Q: What does HSE06 hybrid DFT give for near-interface oxygen vacancy in a-SiO2/a-InGaZnO4, structural model 2 (mixed Ga/In/Zn coordination (1/1/1), 2.3 Å inside a-InGaZnO4 from interface 1) (remark: one site in one model; one charge is only metastable; the glass itself may hold the carrier; the defect moves or rebonds away from this site; includes a wider rearrangement of the stack; not converged with the cell's size; an unsure charge correction; a lower structure may be missing; this method missed its lab check)?
A: The transition level above valence band of amorphous InGaZnO4 (+2/0) is 3.37 eV, the transition level below conduction band of amorphous InGaZnO4 (+2/0) is -0.74 eV, the transition level above valence band of amorphous SiO2 (+2/0) is 4.83 eV and the transition level below conduction band of amorphous SiO2 (+2/0) is 2.64 eV.